First-principles data

compound, case, theory, remark, C_Q(²H) [MHz], asymmetry parameter of the nuclear quadrupole interaction
amorphous In-Ga-Zn-O (In:Ga:Zn = 1:2:1), "H atom (neighbours Ga at 1.61 Å (which has 3 O), In at 2.00 Å (5 O); nearest O at 2.59 and 2.68 Å) at an O vacancy holding one H (charge +1; as H on metal; the missing O was bonded to 1 In and 2 Ga; nearest metals Ga at 1.9 Å, In at 2.1 Å, Ga at 2.4 Å, Zn at 2.8 Å and In at 3.6 Å)", r²SCAN, "such values missed their lab check, which had only other elements; a learned potential made the glass", 0.075, 0.32
amorphous oxide of In and Zn in the atomic ratio 1:2, "H atom (of a hydroxyl; nearest O at 0.975 and 2.13 Å; its O has Zn at 1.99 Å (which has 4 O), Zn at 2.14 Å (5 O), In at 2.39 Å (6 O)) at interstitial H (charge -1; as a hydroxyl; nearest metals Zn at 2.4 Å, In at 2.5 Å, Zn at 2.6 Å, In at 2.7 Å and Zn at 2.7 Å)", r²SCAN, "such values missed their lab check, which had only other elements; a learned potential made the glass; it may ionize in a larger cell; metals trap two of the electrons, and in HSE06 such forms are almost never as stable as charge +1", 0.269, 0.04
amorphous oxide of In and Ga in the atomic ratio 2:1, "H atom (of a hydroxyl; nearest O at 1.011 and 1.57 Å; its O has Ga at 1.93 Å (which has 6 O), In at 2.08 Å (5 O)) at an O vacancy holding two H (charge +2; as one H on metal and a hydroxyl; the missing O was bonded to 2 In and 2 Ga; nearest metals Ga at 1.8 Å, Ga at 1.9 Å, In at 2.7 Å, In at 3.2 Å and Ga at 3.5 Å)", HSE06 on r2SCAN geometries, "such values missed their lab check, which had only other elements; a learned potential made the glass; includes a lasting rearrangement of the glass", 0.165, 0.09
amorphous Ga2O3, "H atom (of a hydroxyl; nearest O at 0.976 and 2.21 Å; its O has Ga at 1.88 Å (which has 4 O), Ga at 1.92 Å (4 O)) at an O vacancy holding two H (charge +2; as one H on metal and a hydroxyl; the missing O was bonded to 3 Ga; nearest metals Ga at 1.8 Å, Ga at 1.9 Å, Ga at 2.3 Å, Ga at 3.0 Å and Ga at 3.7 Å)", r²SCAN, "such values missed their lab check, which had only other elements; a learned potential made the glass", 0.263, 0.09
amorphous oxide of Ga and Zn in the atomic ratio 1:5, "H atom (neighbours Zn at 1.61 Å (which has 3 O), Zn at 1.64 Å (3 O); nearest O at 2.53 and 2.78 Å) at an O vacancy holding two H (charge 0; as two H on metals; the missing O was bonded to 4 Zn; nearest metals Zn at 1.6 Å, Zn at 2.1 Å, Zn at 2.1 Å, Zn at 2.7 Å and Zn at 3.5 Å)", LAK on r2SCAN geometries, "such values missed their lab check, which had only other elements; a learned potential made the glass; includes a lasting rearrangement of the glass", 0.089, 0.24
amorphous oxide of In and Zn in the atomic ratio 5:1, "H atom (of a hydroxyl; nearest O at 0.982 and 1.69 Å; its O has In at 2.11 Å (which has 6 O), In at 2.25 Å (5 O), In at 2.26 Å (6 O)) at interstitial H (charge -1; as a hydroxyl; nearest metals Zn at 2.2 Å, In at 2.3 Å, In at 2.6 Å, In at 2.8 Å and In at 3.4 Å)", r²SCAN, "such values missed their lab check, which had only other elements; a learned potential made the glass; it may ionize in a larger cell; metals trap two of the electrons, and in HSE06 such forms are almost never as stable as charge +1", 0.236, 0.04
"InGaZnO4 (amorphous, quench rate = 3 K/ps)", "H atom (neighbours In at 1.78 Å (which has 5 O), Zn at 1.86 Å (4 O); nearest O at 2.67 and 2.82 Å) at an O vacancy holding one H (charge -1; as H on metal; the missing O was bonded to 1 In, 1 Ga and 1 Zn; nearest metals Zn at 1.7 Å, In at 2.0 Å, Ga at 2.6 Å, Ga at 3.4 Å and Ga at 3.6 Å)", r²SCAN, "such values missed their lab check, which had only other elements; a learned potential made the glass; metals trap two of the electrons, and in HSE06 such forms are almost never as stable as charge +1", 0.062, 0.19
amorphous oxide of In and Ga in the atomic ratio 1:5, "H atom (of a hydroxyl; nearest O at 0.980 and 1.88 Å; its O has Ga at 1.82 Å (which has 4 O), Ga at 2.05 Å (6 O)) at interstitial H (charge -1; as a hydroxyl; nearest metals Ga at 2.3 Å, Ga at 2.6 Å, In at 2.7 Å, Ga at 2.8 Å and Ga at 3.1 Å)", LAK on r2SCAN geometries, "such values missed their lab check, which had only other elements; a learned potential made the glass; metals trap two of the electrons, and in HSE06 such forms are almost never as stable as charge +1", 0.247, 0.04